First-principles data

We ran MS-PBEl on LuInCr2O8 [P-3m1] (remark: doubtful) and found that its hole conductivity effective mass (directional harmonic mean) is 2.863 m_e. When NaBrF2 [R-3m] (pressure: 5 GPa) is calculated with r2SCAN meta-GGA, the hole conductivity effective mass (directional harmonic mean) is 1.010 m_e. We ran DFT (PBEsol) on K2RuH6 [P-3m1] (remark: doubtful) and found that its hole conductivity effective mass (directional harmonic mean) is 7.423 m_e. We ran r²SCAN+D3(BJ) on H4CuO2Cl2 [Pmna] (pressure: 5 GPa) (remark: doubtful) and found that its hole conductivity effective mass (directional harmonic mean) is 3.140 m_e.